First-principles data

According to HLE17, IrZrY (P31m) has a density of electronic states g(E) within roughly 0.4 eV on either side of the Fermi level of 1.001 states/eV per atom.

At the HSE12s level, a Li-for-Pt substitution (next to 3 Pt and 3 Te) in mitrofanovite Pt<sub>3</sub>Te<sub>4</sub> (substitution level 1/12) shows a density of electronic states g(E) within roughly 0.4 eV on either side of the Fermi level of 0.284 states/eV per atom.

According to DFT (LDA), the (10-10) surface of Ag<sub>5</sub>Se (P-62m) (17.5 Å thick layer) (remark: doubtful: it includes the strain energy of another functional's geometry) has a surface energy γ of 1.0 J m-2.

At the DFT-r2SCAN level, an As-for-Se substitution in ordered CaSe<sub>0.25</sub>Te<sub>0.75</sub> (Cmmm) (substitution level 1/4) shows a substitutional energy of 2.9 eV.